| Compound | System | Method | Remark | Result |
|---|---|---|---|---|
| Ti(CH3CH(CH3)O)(CH3C(CH3)O) adsorbed on Si/Ti-terminated Ti5Si3(0001) | - | rev-vdW-DF2 | the program warned about an electronic state | smallest bond length between Ti of the adsorbate and Si of the surface 2.51 Å; shortest bond from adsorbate Ti to surface Ti 2.66 Å; smallest bond length between O of the adsorbate and Ti of the surface 2.03 Å; smallest bond length between C of the adsorbate and Ti of the surface 2.33 Å; smallest bond length between H of the adsorbate and Ti of the surface 2.13 Å; d_max(C-C) within the adsorbate 1.53 Å |
| TiCl4 adsorbed on Si-terminated C54-TiSi2(111) precovered with 8.8 Si per nm² | 1.36 nm² cell | rev-vdW-DF2 | - | smallest bond length between Ti of the adsorbate and Si of the surface 2.87 Å; maximum Ti–Cl bond distance in the adsorbate 2.23 Å |
| Ti(OiPr)4 adsorbed on bare NiSi(010), in the setting Pnma, whose b is the shortest axis | coverage 0.44 per nm², intact | r2SCAN+rVV10 | partly dissociated, with a bond stretched by over 18%; the thin slab distorts; the surface is metastable, as it has a lower form | shortest Ti_ads–Si_surf bond distance 2.63 Å; shortest O_ads–Ni_surf bond distance 2.02 Å; shortest O_ads–Si_surf bond distance 1.75 Å; largest change in d(Ti–O) from the free to the adsorbed molecule 0.375 Å; largest change in d(C–O) from the free to the adsorbed molecule 0.061 Å; largest change in d(C–C) from the free to the adsorbed molecule -0.013 Å |
| Si-terminated TiSi(210) slab with Ti(CH2)(CH3) adsorbed (bulk axes b < c < a) | - | rev-vdW-DF2 | - | smallest bond length between Ti of the adsorbate and Si of the surface 2.43 Å; shortest bond from adsorbate Ti to surface Ti 2.71 Å; smallest bond length between C of the adsorbate and Si of the surface 2.04 Å; smallest bond length between C of the adsorbate and Ti of the surface 2.33 Å; smallest bond length between H of the adsorbate and Ti of the surface 2.11 Å; maximum Ti–C bond distance in the adsorbate 2.21 Å |